## TiMnH in P4/nmm, element: Mn, hole: whole
r²SCAN, with a whole hole results
remark: may be 1 to 2 eV off in a magnet with no gap
first inflection point of the Mn K-edge with a full core hole: 6543.2 eV
photon energy of the first Mn K-edge NEXAFS peak (FCH): 6544.2 eV
energy of the strongest Mn K-edge peak (full core hole): 6560.1 eV